Calculated properties

Calculations on BiCuTe in P3m1 with r2SCAN+D4 yield a density of 9.13 g/cm³ and a states at Fermi level of 0.379 per eV per atom. With r2SCAN+rVV10, we obtain for Ag<sub>2</sub>CdSnTe<sub>3</sub>S in Cm a shear modulus of 13 GPa and a Young's modulus of 35 GPa. Calculations on TiPd<sub>8</sub> in I4/mmm with r2SCAN yield a volume of 14.8 Å³ per atom. Calculations on PdTi<sub>8</sub>Sn<sub>15</sub>O<sub>48</sub> in Cmm2 with HSE06 yield a calculated band gap of 3.19 eV. With r2SCAN+rVV10, we obtain for a neutral vacancy on the Te sublattice in chalcopyrite LiInTe<sub>2</sub> a change of the net moment by a vacancy of 0.00 μB. Calculations on CsSbO3 in R-3 with r2SCAN yield a shear modulus of 19 GPa and a Young's modulus of 47 GPa. With HSE06, we obtain for YBi2Cu3O3Se3 in Pmmn a calculated band gap of 1.79 eV. With r2SCAN, we obtain for a neutral vacancy on the O sublattice in AgIn<sub>2</sub>O<sub>4</sub> in Fd-3m a change of the net moment by a vacancy of -2 μB. Calculations on RaZrO3 in Pm-3m with r2SCAN yield a formation energy of -3.53 eV per atom. Calculations on Hg2SbF6 in P-1 with DD-RSH-CAM with spin-orbit coupling yield a calculated band gap of 0.86 eV. With r2SCAN+rVV10, we obtain for Sr<sub>14</sub>Sn<sub>3</sub>As<sub>12</sub> in R3 a formation energy of -1.24 eV per atom. Calculations on the Tm<sub>3</sub>CuGeS<sub>7</sub>(10-10) surface in P6<sub>3</sub> with r2SCAN yield a surface energy of 0.67 J/m². Calculations on BaLaH<sub>3</sub>O in P2<sub>1</sub>/m with r2SCAN+rVV10 yield a formation energy of -1.52 eV per atom. Calculations on KTaMoSe<sub>4</sub> in Pmm2 with r2SCAN+rVV10 yield a calculated least direct gap of 1.24 eV. With r2SCAN, we obtain for the Nb<sub>2</sub>PSe<sub>2</sub>(100) surface in P2<sub>1</sub>/m a surface energy of 0.54 J/m². Calculations on Zn<sub>15</sub>Hf<sub>16</sub>RuO<sub>48</sub> in P1 with HSE06 yield a formation energy of -2.70 eV per atom.